SnSi2Ge3 in Pm
functional: r2SCAN
E_f: 0.06 eV atom⁻¹

RuAl2 in Fddd, (001) surface, 11.0 Å film
functional: rSCAN
remark: doubtful: it includes the strain energy of another functional's geometry
E_surf: 2.03 J/m²

D022 NbPd3 in I4/mmm, Ga substituting for Nb, 1 in 9
functional: PBEsol
energy of substitution: 0.03 eV

ScCu9In2 in C2/m, neutral Cu antisite on the In site, 36-atom cell
functional: HSE06
density of states within about 0.4 eV of the Fermi energy: 0.383 states/eV per atom

Fe8Pt in I4/mmm, (100) surface, 17.1 Å film
functional: r2SCAN
remark: doubtful: it includes the strain energy of another functional's geometry
E_surf: 2.42 J/m²

MgSc3Zn, (010) film, about 10 Å thick ({001} on the underlying tetragonal axes), with Li for the outermost Sc
functional: PBEsol
calculated VBM–CBM gap: 0.00 eV

Cu2BiO4 in I41/a
functional: PBEsol
E_f: -0.86 eV atom⁻¹

ordered W0.5Mo0.5SSe in P2/m
functional: r2SCAN+D3(BJ)-ATM+SOC
remark: doubtful: it includes the strain energy of another functional's geometry
E_f: -0.83 eV atom⁻¹

Ga3PAs2 in C2221, neutral As antisite on the P site, 24-atom cell
functional: HISS
calculated maximum gap around the Fermi energy: 2.177 eV
calculated occupied-unoccupied gap: 2.177 eV

MgB4 in Pnma
functional: TM
calculated maximum gap around the Fermi energy: 0.314 eV
calculated occupied-unoccupied gap: 0.314 eV

Ag2HgBr4 in I-4
functional: HSE06
D_calc: 5.168 g cm⁻³
⟨dNN⟩: 2.674 Å
lattice constant a: 6.152 Å
unit-cell edge length c: 12.49 Å
mean Ag–neighbor distance (4 nearest neighbors): 2.725 Å

Ta2WV3C6 in P-1
functional: LDA
density of states within about 0.4 eV of the Fermi energy: 0.469 states/eV per atom

Fe2CoGaC in P2/m, B substituting for C, 1 in 6
functional: r2SCAN
lattice constant a: 3.794 Å
length of lattice vector b: 3.794 Å
unit-cell edge length c: 3.792 Å
average nearest-neighbor distance at the 6-coordinate dopant site: 1.932 Å
ΔV_atom/V_atom: 0.670 %

CsSrCO3F in Amm2, Na substituting for Sr, 1 in 4
functional: WC
calculated maximum gap around the Fermi energy: 4.697 eV
calculated occupied-unoccupied gap: 0.131 eV

HfZr2C3 in I4/mmm, (110) surface, 9.3 Å film
functional: r2SCAN+D3(BJ)+SOC
E_surf: 2.12 J/m²

Y2CuGe6 in Amm2
functional: PET-OMAD-S (machine-learned potential)
mean atomic volume: 18.9 Å3/atom